First-principles data

formula; space group; theory; remark; magnetic moment [μB per atom]
Fe3LaSr2O9; P-3m1; r2SCAN+U; the magnetic order is undecided; 0.00
Li3Ge2Si4N9; P1; r2SCAN; -; 0.00
BiLi5O4; P-1; r2SCAN; -; 0.00
AlNbO4 (aluminum niobate); Cmcm; PBE; -; 0.00
Os2Re3Nb3Ta; I4mm; r2SCAN; -; 0.00
Pt3Bi3O11; Pn-3; r2SCAN; -; 0.00
TlSbTeSe; P21/c; r2SCAN; -; 0.00
OsFeBa3O7; Amm2; r2SCAN+U; the magnetic order is undecided; 0.17